Computed values

crystal, space group, system, method, remark, result
an O vacancy in amorphous InGaZnO4 of low density (5.24 g/cm³), -, "168-atom sample no. 6, Fermi level at the conduction band minimum, against ½O2", DD-PBE0, a learned potential made the glass; not checked against measurements; corrected for the glass's own relaxation, "combined formation (lowest) and long-range migration energy, E_f + E_b, in the +2 charge state 5.70 eV"
cubic NiAl, Pm-3m, "solute Au atoms, rich limits set by the pure elements or spontaneous vacancies, ignoring other compounds", PBEsol on r2SCAN geometries, the same calculation in r2SCAN missed its lab check; this route is in doubt, "Ni-rich equilibrium activation enthalpy of diffusion via V_Ni, with its most stable site as the zero of energy 4.76 eV; activation energy for Ni-vacancy-mediated diffusion at equilibrium under Al-rich conditions, referenced to the most stable site 2.54 eV"